DFT results

According to MACE-MPA-0 (machine-learned potential), a (110)-oriented Pb3S2Br2 surface (space group C2/m) (film 8.0 angstroms in thickness) has a surface energy of 0.17 J/m². At the PBE0 level, a substitutional Sn impurity at the As site in Ca2AsI (space group P3m1) (25% Sn substitution) shows a theoretical widest gap near the Fermi level of 0.961 eV, a theoretical gap between filled and empty levels of 0.000 eV, a net spin moment of the cell of 1 μB and a largest spin moment on one atom of 0.426 μB. According to SOGGA, neutral antisite Pd on the Zn sublattice in Ti2PdCu2Zn2 (space group R-3m) (28-site supercell) has a density of states within about 0.4 eV of the Fermi level of 0.666 states/eV per atom, a spin polarisation near the Fermi level of 2.50 %, a net spin moment of the cell of 3.991 μB and a largest spin moment on one atom of 0.437 μB. According to WC, a (0001)-oriented Pt7Au2 surface (space group P-31m) (film 13.7 angstroms in thickness) has a density of states within about 0.2 eV of the Fermi level of 1.499 states/eV per atom.